Simulation summary

Crystal	Case	Functional	Remark	min. Ru-Cu interatomic distance, d_min [Å]	net atomic charge of the Ru solute from Bader analysis [e]	GB expansion along the plane normal, referenced to the clean GB [Å]
fcc Cu Σ7 (111) twist boundary with Ru	substituting for Cu, 0.86 solute atoms per nm²	r2SCAN meta-GGA	the solute's site lies off the boundary plane; the solute changed the boundary's structure	2.55	-0.24	0.01